formula; space group; system; method; r²SCAN+U emission energy Eem of Mn²⁺ [eV]
Zn(BF4)F; #15; -; r2SCAN+U, scaled to measurement; 2.08
KCdPO4; I-4; -; r2SCAN+U, scaled to measurement; 2.09
TlMgCl3; #62; ion: Mn2+; r2SCAN+U, scaled to measurement; 1.83
defect chalcopyrite CdAl2S4; I-4; ion: Mn2+; r2SCAN+U, scaled to measurement; 2.13